Calculated properties

* rhombohedral WTiCSi (R3m): MACE-MPA-0 (machine-learned potential) shear modulus (Hill average) 76.50 GPa, Young's modulus (Hill average) 201.9 GPa, elastic constant C11 330.6 GPa, elastic constant C12 147.5 GPa, elastic constant C13 119.4 GPa, elastic constant C33 263.6 GPa
* orthorhombic MgSiSb2 (Pna2_1): PBE+D3(BJ) formation energy 0.04 eV per atom